r2SCAN+rVV10 predicts that monoclinic Ga2PtCl8 (space group No. 12) has an electron effective mass along b of 2.4 m₀ and an electron effective mass at 10° from [101] of 38 m₀.